Computed values

Within r²SCAN+rVV10, SrPtBi3 in Pmn21 is found to have an average Bader charge of Sr of 1.41 e, an average Bader charge of Pt of -1.04 e and an average Bader charge of Bi of -0.12 e.